Calculated properties

Task: estimate the the study of a defect (r²SCAN+rVV10, against HSE06's band edges) result for P on S's site in Hf3Zr3W4N6S8Br4F2 (P3).
Answer: mid-gap defect formation energy in the most favourable chemical-potential limit 0.94 eV

Task: estimate the the study of a defect (r²SCAN, against HSE06's band edges, with one trapped carrier's self-interaction removed) result for Na on Ca's site in CaHgO2 (R-3m).
Answer: mid-gap defect formation energy in the most favourable chemical-potential limit 0.82 eV

Q: What does the study of a defect (r²SCAN+rVV10, against HSE06's band edges) give for the point defect P(S) in neodymium sulfoiodide (NdSI) (Pca2₁)?
A: The mid-gap defect formation energy in the most favourable chemical-potential limit is 1.43 eV.

Task: estimate the the study of a defect (r²SCAN+rVV10, against HSE06's band edges) result for the point defect Hᵢ in cubic boron antimonide.
Answer: mid-gap defect formation energy in the most favourable chemical-potential limit 2.46 eV

Q: What does the study of a defect (r²SCAN+rVV10, against HSE06's band edges) give for interstitial H in Ga2TeSe (R3m)?
A: The mid-gap defect formation energy in the most favourable chemical-potential limit is 1.48 eV.

Task: estimate the the study of a defect (r²SCAN+rVV10, against HSE06's band edges, with one trapped carrier's self-interaction removed) result for Se on Br's site in Rb3As2Br9 (P-3m1).
Answer: mid-gap defect formation energy in the most favourable chemical-potential limit 0.52 eV, E_peak of the acceptor emission 0.63 eV and classical barrier for nonradiative carrier capture 0.12 eV

Q: What does the study of a defect (r²SCAN+rVV10, against HSE06's band edges) give for the point defect Hᵢ in Cl2 Cs2 Pd1 Rb2 Te2 (Cmmm)?
A: The mid-gap defect formation energy in the most favourable chemical-potential limit is 1.81 eV.

Q: What does the study of a defect (r²SCAN, against HSE06's band edges) give for the point defect P(S) in zinc gallium sulfide (ZnGa₂S₄) (Pnma)?
A: The mid-gap defect formation energy in the most favourable chemical-potential limit is 1.25 eV.

Task: estimate the the study of a defect (r²SCAN, against HSE06's band edges, with one trapped carrier's self-interaction removed) result for the point defect As(Se) in ordered BeSe₀.₇₅S₀.₂₅ (P6₃mc).
Answer: mid-gap defect formation energy in the most favourable chemical-potential limit 0.20 eV

Task: estimate the the study of a defect (r²SCAN+rVV10, against HSE06's band edges) result for interstitial H in CuGe2BP4 (I-4).
Answer: mid-gap defect formation energy in the most favourable chemical-potential limit 1.94 eV

Q: What does the study of a defect (r²SCAN+rVV10, against HSE06's band edges, with one trapped carrier's self-interaction removed) give for the point defect P(S) in Bi1 Br1 Cl2 S2 Se2 W2 (P1)?
A: The mid-gap defect formation energy in the most favourable chemical-potential limit is 0.52 eV.

Task: estimate the the study of a defect (r²SCAN+rVV10, against HSE06's band edges) result for Zn on In's site in In7GaP8 (F-43m).
Answer: mid-gap defect formation energy in the most favourable chemical-potential limit 0.21 eV

Q: What does the study of a defect (r²SCAN, against HSE06's band edges) give for the point defect Hᵢ in Ge1 Mg31 O40 Zn8 (P4/m)?
A: The mid-gap defect formation energy in the most favourable chemical-potential limit is 2.68 eV.

Q: What does the study of a defect (r²SCAN, against HSE06's band edges) give for the point defect Ni(Cu) in Al1 Be1 Cu1 Mg1 S4 (Pc)?
A: The mid-gap defect formation energy in the most favourable chemical-potential limit is 0.50 eV.

Q: What does the study of a defect (r²SCAN, against HSE06's band edges) give for the point defect N(O) in Ba2 Hf1 O4 (I4/mmm)?
A: The mid-gap defect formation energy in the most favourable chemical-potential limit is 1.17 eV.

Task: estimate the the study of a defect (r²SCAN+rVV10, against HSE06's band edges, with one trapped carrier's self-interaction removed) result for the point defect N(Se) in Al2 As1 Be1 In1 Se4 (P1).
Answer: mid-gap defect formation energy in the most favourable chemical-potential limit 1.80 eV

Task: estimate the the study of a defect (r²SCAN+rVV10, against HSE06's band edges) result for the point defect Hᵢ in As2 Be1 Ge1 (Pna2₁).
Answer: mid-gap defect formation energy in the most favourable chemical-potential limit 2.19 eV

Q: What does the study of a defect (r²SCAN, against HSE06's band edges, with one trapped carrier's self-interaction removed) give for the point defect Na(Sr) in Ge2 O9 Sr3 Ti1 (P3̄m1)?
A: The mid-gap defect formation energy in the most favourable chemical-potential limit is 0.24 eV.

Task: estimate the the study of a defect (r²SCAN, against HSE06's band edges) result for the point defect Ni(Cu) in Ca1 Cu1 Hg1 O4 Y1 (P2/m).
Answer: mid-gap defect formation energy in the most favourable chemical-potential limit 1.09 eV

Task: estimate the the study of a defect (r²SCAN, against HSE06's band edges) result for the point defect N(O) in Hf2 O2 S1 Se1 (P2₁).
Answer: mid-gap defect formation energy in the most favourable chemical-potential limit 0.45 eV

Task: estimate the the study of a defect (r²SCAN, against HSE06's band edges, with one trapped carrier's self-interaction removed) result for the point defect Fᵢ in kyanite-type Al₂GeO₅.
Answer: mid-gap defect formation energy in the most favourable chemical-potential limit 3.97 eV and interstitial incorporation energy of fluorine from its elemental phase, with the Fermi level at the centre of the band gap 0.79 eV

Task: estimate the the study of a defect (r²SCAN, against HSE06's band edges) result for the point defect Sr(Y) in O6 Rh3 Y1 (C2/m).
Answer: mid-gap defect formation energy in the most favourable chemical-potential limit -0.24 eV

Q: What does the study of a defect (r²SCAN, against HSE06's band edges) give for interstitial H in CuHgBeAlTe4 (Pc)?
A: The mid-gap defect formation energy in the most favourable chemical-potential limit is 1.61 eV.

Task: estimate the the study of a defect (r²SCAN, against HSE06's band edges) result for the point defect Cuᵢ in brownmillerite barium indium oxide.
Answer: mid-gap defect formation energy in the most favourable chemical-potential limit 1.48 eV and interstitial incorporation energy of copper from its elemental phase, with the Fermi level at the centre of the band gap 1.48 eV

Q: What does the study of a defect (r²SCAN, against HSE06's band edges) give for the point defect Hᵢ in copper zinc silicon selenide (Cu₂ZnSiSe₄) (I4̄2m)?
A: The mid-gap defect formation energy in the most favourable chemical-potential limit is 1.93 eV.

Task: estimate the the study of a defect (r²SCAN, against HSE06's band edges) result for Li on Zn's site in ZnUO4 (Imma).
Answer: mid-gap defect formation energy in the most favourable chemical-potential limit 0.64 eV

Q: What does the study of a defect (r²SCAN+rVV10, against HSE06's band edges) give for the point defect Hᵢ in As1 Ca1 Li1 (Pnma)?
A: The mid-gap defect formation energy in the most favourable chemical-potential limit is 1.10 eV.

Q: What does the study of a defect (r²SCAN, against HSE06's band edges) give for the point defect Hᵢ in ordered In₀.₅Ga₁.₅O₃ (P1̄)?
A: The mid-gap defect formation energy in the most favourable chemical-potential limit is -0.38 eV.

Q: What does the study of a defect (r²SCAN, against HSE06's band edges) give for the point defect Na(Ca) in Ca3 Sn1 Te4 (Cmmm)?
A: The mid-gap defect formation energy in the most favourable chemical-potential limit is -0.54 eV.

Q: What does the study of a defect (r²SCAN+rVV10, against HSE06's band edges) give for the point defect Sb(Te) in Al1 Li1 Mg2 Te4 (I4̄2m)?
A: The mid-gap defect formation energy in the most favourable chemical-potential limit is 1.14 eV.

Task: estimate the the study of a defect (r²SCAN, against HSE06's band edges, with one trapped carrier's self-interaction removed) result for Si on P's site in PON (I212121).
Answer: mid-gap defect formation energy in the most favourable chemical-potential limit 2.21 eV

Q: What does the study of a defect (r²SCAN, against HSE06's band edges) give for the point defect Hᵢ in orthorhombic perovskite calcium hafnium oxide?
A: The mid-gap defect formation energy in the most favourable chemical-potential limit is 1.13 eV.